Calculated properties

1. clean Si(100)-p(2×2) with buckled dimers, N atom (in C9H24HfN3; bonded to 2 C and Hf; one of 2 alike) of the adsorbed product of the step Hf(NEtMe)4 → Hf(NEtMe)3* + NEtMe*, coverage 0.85 per nm²: r²SCAN on r²SCAN+rVV10 geometries (remark: the product may have lower forms) atoms-in-molecules (AIM) charge on N in the ground state -1.26 e, net Bader charge of the core-ionized nitrogen atom, core-hole charge included -1.19 e, number of electrons gained by the adsorbate on core-hole formation from Bader analysis, which overestimates the charge transfer 0.31
2. Ti-doped monoclinic HfO2 (P21/c) with 12.5% of cation sites substituted, stress-free, one quasi-random Hf28Ti4O64 cell: HSE06 hybrid DFT (remark: not checked against measurements) one third of the trace of the optical dielectric tensor 4.46
3. missing oxygen atom in amorphous In-Ga-Zn oxide with In, Ga and Zn in the atomic ratio 1:4:1, mean over samples: HSE06 (relaxed in HSE06) (remark: a learned potential made the glass; not checked against measurements; the RPA puts such levels lower in energy) energy separation E_C − E_T for the +2/0 transition between the lowest-energy sites of the two charge states 0.14 eV
4. OH* → H* + O* on Al-terminated RuAl(100): rev-vdW-DF2 (remark: not checked against measurements) energy of reaction with all species adsorbed separately 0.07 eV
5. substoichiometric polar Pca2_1 Hf0.25Zr0.75O2 with uncompensated oxygen vacancies occupying 1.56% of the O sublattice, stress-free, one quasi-random Zr24Hf8O63 cell, uniform polarization reversal through the tetragonal structure: GGA-PBEsol (remark: not checked against measurements) energy barrier for polarization reversal 49.8 meV per formula unit, E_reversed − E_initial (dopants fixed in place) 0.7 meV per formula unit, spontaneous polarization P_s (half the switched charge along c) 55.4 μC/cm²
6. H-elimination step cyclo[CCH2CH2CH(O)CHCH2CH2CH]* → cyclo[CCH(O)CH2CH2CCHCH2CH2]* + H* on an Ru(0001) slab: optB88-vdW//rev-vdW-DF2 (remark: not checked against measurements) energy of reaction with all species adsorbed separately -0.20 eV
7. gas-phase dissociation Ti(NHMe)4⁻ → Ti(NHMe)3⁻ + NHMe: ωB97M-V//ωB97X-D3(BJ) (remark: not checked against measurements; a ground state's spin is unsure) dissociation energy (T = 0 K) 3.83 eV
8. InGaZnO4 (space group P2/m), nitrogen–vacancy complex (N_O–V_O), Ga and Zn ordered in rows, charge -1, on the O site with 2 Ga at 1.88 to 2.15 Å and 2 Zn at 1.97 Å and the O site with 2 Ga at 1.90 Å and 2 Zn at 1.99 to 2.34 Å, atom: Ga with 1 N at 1.86 Å and 3 O at 1.86 to 1.89 Å, 1.9 Å from the defect: r²SCAN ΔSCF (remark: such values missed their lab check, which had only other elements) Ga 2p core-level shift relative to the perfect crystal -0.79 eV, initial-state Ga 2p binding-energy shift with respect to the pristine crystal -0.57 eV, final-state contribution to the Ga 2p core-level shift relative to the perfect crystal -0.22 eV
9. RuCp2 adsorbed on α-cristobalite SiO2(101) with 2.4 OSiMe3 and 2.4 OH per nm², coverage 0.61 per nm², intact: r²SCAN+rVV10 (remark: not checked against measurements; one of several forms of this termination) E_ads (negative for stable adsorption) -0.49 eV
10. free-electron attachment to vapor-phase AlH(NH3) releasing one hydrogen atom and leaving Al(NH3)⁻ as a loosely bound adduct of its fragments: CCSD(T)//ωB97X-D3(BJ) (remark: not checked against measurements) thermochemical threshold E_th(0 K) 2.95 eV
11. SiO2 (nitrided) on SiC (4H polytype, (11-20) plane), model's 2 C atoms bonded to three Si and one H in the 4H-SiC in a stack: PBEsol on HSE06 geometries (remark: atoms' shifts narrowly missed their lab check; one small model of the interface) mean initial-state C 1s binding-energy shift (relative to the mean line inside the 4H-SiC) -0.07 eV, lowest initial-state C 1s binding-energy shift (relative to the mean line inside the 4H-SiC) -0.10 eV, highest initial-state C 1s binding-energy shift (relative to the mean line inside the 4H-SiC) -0.05 eV
12. amorphous HfO2 with 6.7 OH per 100 Å² of surface, reaction O-H* + Hf(NMe2)4 → O-Hf(NMe2)3* + HNMe2 (Hf(NMe2)4 = tetrakis(dimethylamido)hafnium) at a full inhibitor layer of methoxytrimethylsilane (bound by SiMe3(OMe) + H* → SiC3H9* + CH4O; 2.5 per nm²), less one molecule per cell,, 1.19 nm² cell: optB88-vdW//r²SCAN+rVV10 (remark: not checked against measurements; from a constrained structure, not a true saddle; one patch of a glass that a learned potential made) E_TS − E(separated reactants) -1.10 eV, ΔE‡ shift of the TS level by the inhibitor (inhibited − uninhibited, best site on each) 0.91 eV
13. third intermediate in the aqueous cleavage of the B-O bond of B(OH)2-OSi(OH)3 (a cluster model of borosilicate glass) by HF with acetic acid, 3 further explicit waters, etchant at 1 mol/L, its parts already together, associative path; at this point: adduct: B3LYP-D4/C-PCM distance between the central B and the leaving O 1.610 Å, internuclear separation R(B–F) of the new bond 1.401 Å, angle between the newly bound group and the leaving group at the reaction center 104 °
14. bixbyite In2O3 (space group Ia-3), N on O's site, neutral, 1 unpaired electron, 1e20 defects/cm³: HSE06 (partly with r²SCAN force constants) + T-matrix and Boltzmann transport (remark: the same calculation in r2SCAN missed its lab check; leaves out scattering by the defect's spin or reorientation) κ_ph at T = 200 K 20.2 W/(m·K), κ_ph at T = 400 K 8.92 W/(m·K), κ_ph at T = 600 K 6.04 W/(m·K)
15. reaction NH3* + O* → NH2* + OH* on the Mo(111) surface: RPBE//rev-vdW-DF2 E_act vs. separately adsorbed reactants 0.17 eV
16. Mg in place of one Si atom in the top plane of the Si-terminated NiSi2(111) surface: rev-vdW-DF2 vertical position of Mg above the clean surface's outermost atoms 0.42 Å, Δr(Mg) relative to the lattice site 0.42 Å, minimum Mg–Ni interatomic distance 2.56 Å, minimum Mg–Si interatomic distance 2.86 Å, Mg Bader charge 1.32 e, maximum displacement of the host atoms 0.07 Å
17. hydrogenated amorphous SiC with 42 atomic percent hydrogen (simulated as Si40C44H60), reaction Si-CH3 + NH3 → Si-NH2 + CH4 of one molecule with one Si-CH3 bond, at one 1.89 Å bond picked as typical, with the attacked Si bonded to 4 C, and the leaving C to 3 H and 1 Si at angles of 111°, 111° and 112° to the bond, in the product: r²SCAN+rVV10 (remark: the glass is a bond-switching model) atoms-in-molecules (AIM) charge on the Si undergoing attack 2.82 e, AIM charge on the nitrogen atom from the reactant molecule -1.60 e
18. 3C-GaP, silicon interstitial defect: HSE06 hybrid DFT (remark: the guest may have taken a host atom's site) distance between Si and its nearest neighbor P in the 0 charge state 2.23 Å, distance between Si and its nearest neighbor Ga in the -1 charge state 2.33 Å, distance between Si and its nearest neighbor Ga in the -2 charge state 2.31 Å
19. first transition state in the aqueous cleavage of the Y-O bond of Y(OH)2(H2O)-OSi(OH)3 (a cluster model of a silicate of Y) by HF, 3 further explicit waters, etchant at 1 mol/L, a path on which the metal first binds the new group; at this point: Y-F forms: B3LYP-D4/C-PCM distance between the central Y and the leaving O 2.140 Å, unsigned wavenumber of the imaginary mode 96 cm-1, Y-F distance (forming bond) 3.036 Å, angle of the bond being formed to the leaving-group bond 85 °
20. reaction IrHCl2* + H* → IrCl2* + H2* on the Ir(111) surface: rev-vdW-DF2 (remark: this method missed its lab check; only an estimate, as no saddle converged) E_act vs. separately adsorbed reactants 1.38 eV
21. polar orthorhombic (Pca21) HfO2 with Ba on 3.12% of the cation sites and compensating vacancies on 1.56% of the O sites, (001) film at -3% biaxial strain, one quasi-random Hf31BaO63 cell, single domain, axis 1 the long one and 3 along the polarization as counted from fluorite: GGA-PBEsol (remark: not checked against measurements; functionals disagree widely) piezoelectric charge constant d33,f of a clamped film, perpendicular to the film plane -1.39 pm/V
22. β-WB (space group Cmcm), (101) top surface, current along [10-1], single crystal with fully diffuse surfaces: r²SCAN + a Boltzmann size-effect model (remark: not checked against measurements; its bulk resistivity comes from a calculation that missed its lab check) ρ_film (5 nm, 295 K) 19.8 μΩ-cm, ρ_film (10 nm, 295 K) 16.7 μΩ-cm, ρ_film (20 nm, 295 K) 15.2 μΩ-cm
23. 4-layer stack of H-MoTe2 in AbA CaC AbA BcB stacking, sites lettered from the bottom, anions in capitals: DFT-LDA (remark: not checked against measurements; the LDA lacks long-range dispersion) interlayer binding energy per interface 13.61 meV Å⁻²
24. reaction CoCp(CO)2* + H* → Co(CO)2* + CpH* on Co(0001): harmonic transition-state theory on RPBE//rev-vdW-DF2 (remark: only an estimate, as no saddle converged) log10 k_fwd (s⁻¹ per site, unit coverages) at 200 °C -15.0, log10 k_fwd (s⁻¹ per site, unit coverages) at 300 °C -10.0, log10 k_fwd (s⁻¹ per site, unit coverages) at 400 °C -6.5, log10 of the reverse rate constant in s⁻¹ at 300 °C, per site at unit coverages -4.5